When H interface diffusion at the Rh(111) ∥ Ti(0001) CSL interface (domain matching at 16:13 surface unit cells, 13.9° twist, Ti carrying strains of 1.6% and 1.6%) is calculated with RPBE (remark: the same calculation in r2SCAN missed its lab check; an idealized interface; the defect probably lies lower away from the interface; a lower state lies just beyond the searched zone), the interstitial H energy relative to the most stable H site there is 0.00 eV.